DFT results

| formula | symmetry | theory | remark | ΔE_mix vs. P-1 Ba2Se3 and P-1 Ba2S3 [meV/atom] |
|---|---|---|---|---|
| Ba2Se2S | P-1, #2 | AM05 | doubtful: it includes the strain energy of another functional's geometry | 30.72 |